Ti4CN3 (P2/c), neutral Vac_Ti, 4g (0.25, 0.37, 0.49), titanium-rich growth by r2SCAN -> unrelaxed E_form 5.10 eV, variation of the total magnetic moment 0.0 μB
GeTe2 (I-42d), neutral Te vacancy, Te-rich by r2SCAN+rVV10 -> unrelaxed E_form 1.74 eV, variation of the total magnetic moment 0.0 μB
SnTaS2 (P63/mmc), neutral Sn vacancy, Sn-rich by r2SCAN -> unrelaxed E_form 0.41 eV, variation of the total magnetic moment 0.0 μB
alpha-ZnSO4, neutral Vac_Zn, Zn-rich by r2SCAN -> unrelaxed E_form 7.65 eV, variation of the total magnetic moment 0.0 μB
GeAs2 (Pbam), neutral As vacancy, site 4g at 0.23 0.54 0, As-rich by r2SCAN+rVV10 -> unrelaxed E_form 2.60 eV, variation of the total magnetic moment 1 μB
Ca2Nb2O7 (P21), neutral O vacancy, site 2a at 0.37 0.73 0.11, O-rich by r2SCAN -> unrelaxed E_form 6.60 eV, variation of the total magnetic moment 0.0 μB
La4PdO7 (C2/m), neutral Vac_O, 4i site at (0.37, 0, 0.3), O-rich conditions by r2SCAN (remark: Another defect let the crystal relax to a form that is 3 meV per atom lower, so the crystal is unstable at 0 K) -> unrelaxed E_form 4.52 eV, variation of the total magnetic moment 0.0 μB
InGa7O12 (P-1), neutral In vacancy, In-rich by r2SCAN -> unrelaxed E_form 10.49 eV, variation of the total magnetic moment 1 μB
half-Heusler NbCoSb, neutral Vac_Sb, Sb-rich by r2SCAN (remark: ends as Nb on Sb's site beside a vacancy of Nb) -> unrelaxed E_form 2.50 eV
NaZnZr2F11 (C2/m), neutral Vac_Na, Na-rich by r2SCAN -> unrelaxed E_form 7.76 eV
La6Mg23P (Fm-3m), neutral Vac_P, P-rich by r2SCAN -> unrelaxed E_form 4.28 eV
CuZn2AlSe4 (I-42m), neutral Vac_Zn, Zn-rich by r2SCAN -> unrelaxed E_form 2.83 eV
ZrCo2Si2 (I4/mmm), neutral Vac_Zr, Zr-rich by r2SCAN -> unrelaxed E_form 4.55 eV, variation of the total magnetic moment 0.0 μB
SrCaSi (Pnma), neutral Vac_Si, Si-rich by r2SCAN -> unrelaxed E_form 2.99 eV
Ca2ZrO4 (Pbam), neutral O vacancy, site 4g at 0.23 0.04 0, O-rich by r2SCAN -> unrelaxed E_form 7.10 eV, variation of the total magnetic moment 0.0 μB
Ti3ZnO (Cmcm), neutral O vacancy, O-rich by r2SCAN -> unrelaxed E_form 6.38 eV, variation of the total magnetic moment 0.0 μB